DFT results

According to DFT (r2SCAN), Sr8Ag2In (C2/m) has a volume of 41 Å3/atom.
According to DFT (r2SCAN), Ir2TiSc (No. 123) has a CIE L* of 78, a CIELAB a* of 1, a CIELAB b* of 2 and a CIELAB chroma of 2.